DFT results

compound & symmetry & system & method & result \\
\hline
AuRb4Sb & C2/c, monoclinic & - & r²SCAN & electric field gradient V_zz at Au -20.1 ×10²¹ V/m²; η_Q(Au) 0.07; abs(C_Q) for Au 266 MHz; highest-frequency Au NQR line 133 MHz \\
Ca5PSb2 & Pnma, orthorhombic & - & r2SCAN+rVV10 & volume per atom 28.5 Å^3/atom \\
As2Au2NaRb3 & Pm, monoclinic & - & r2SCAN+rVV10 & electric field gradient V_zz at Au -51.0 ×10²¹ V/m²; η_Q(Au) 0.19 \\
Y2Fe3Ru & P63/mmc & - & r2SCAN+SOC & local orbital moment on Fe for spin quantisation along the c axis 0.050 μB; local orbital moment on Ru for spin quantisation along the c axis 0.034 μB; μ_orb of Fe (spins ∥ a) 0.053 μB \\
Au2CuSc3 & P4/mmm, tetragonal & - & r²SCAN & electric field gradient V_zz at Au -4.73 ×10²¹ V/m²; η_Q(Au) 0.00 \\
Ba2AuZn3Ge4 & P-4m2 & 197Au Mössbauer spectrum & r²SCAN & quadrupole splitting ΔE_Q of Au -0.48 mm/s; electric field gradient V_zz at Au -4.50 ×10²¹ V/m²; η_Q(Au) 0.00 \\
Br4EuSn & R-3m, rhombohedral & - & r2SCAN+U & Curie temperature 2.9 K; T_ord (mean field) 5.9 K; paramagnetic Curie–Weiss temperature 5.9 K; energy span of the magnon dispersion 0.65 meV \\
Ca2IrO4 & P-62m, hexagonal & 193Ir Mössbauer spectroscopy & r²SCAN & quadrupole splitting ΔE_Q of Ir -1.93 mm/s; electric field gradient V_zz at Ir -12.0 ×10²¹ V/m² \\